First-principles data

ScHfRuGa in P4mm, tetragonal, Mössbauer hyperfine parameters of 99Ru by r2SCAN meta-GGA -> Ru isomer shift relative to Ru metal -0.07 mm/s, e²qQ for Ru 0.18 mm/s, principal EFG component V_zz at the Ru site 2.33 ×10²¹ V/m², electric field gradient asymmetry η at the ruthenium nucleus 0.00